Simulation summary

According to HSE06, orthorhombic Cs₂Zn₃S₄ [Ibam, No. 72] has a computed E_g^dir of 4.09 eV and a computed band gap including spin-orbit coupling of 4.05 eV.
At the HSE06 level, monoclinic CsSbS₂ [P2₁/c, No. 14] shows a computed E_g^dir of 2.72 eV and a computed band gap including spin-orbit coupling of 2.57 eV.
According to HSE06, Sr3Ga2N4 [C2/c] has a computed E_g^dir of 2.74 eV.
At the HSE06 level, monoclinic YAlSe₃ [P2₁/c, No. 14] shows a computed E_g^dir of 2.67 eV and a computed band gap including spin-orbit coupling of 2.60 eV.
At the HSE06 level, hexagonal Ca(SH)I [P6₃mc, No. 186] shows a computed E_g^dir of 5.10 eV.
According to HSE06, monoclinic Sr₂BN₂I [P2₁/m, No. 11] has a computed E_g^dir of 3.80 eV and a computed band gap including spin-orbit coupling of 3.65 eV.
When TiS3 (P21/m) is measured, the band gap is 1.3 eV. According to HSE06, monoclinic titanium trisulphide [P2₁/m, No. 11] has a computed E_g^dir of 1.10 eV.
According to HSE06, BaYCuSe3 [Cmcm] has a computed E_g^dir of 2.08 eV.
According to HSE06, orthorhombic Rb₂SnO₂ [P2₁2₁2₁, No. 19] has a computed E_g^dir of 3.02 eV.
According to HSE06, Cd2GeSe4 [I-42m] has a computed E_g^dir of 2.37 eV, a computed band gap including spin-orbit coupling of 2.23 eV, a mass density of 5.01 g/cm³ and an energy relative to the most stable decomposition products of 11 meV per atom.
According to PBEsol, tetragonal BeGa₂S₄ [I4̄2m, No. 121] has a computed E_g^dir of 2.23 eV.
Experimentally, AgGaTe2 (I-42d) has a band gap of 1.35 eV (chalcopyrite) and a density of 6.05 g/cm³ (chalcopyrite, X-ray). According to r²SCANh, AgGaTe2 [I-42d] has a computed E_g^dir of 1.29 eV, a mass density of 5.88 g/cm³ and an energy relative to the most stable decomposition products of -48 meV per atom.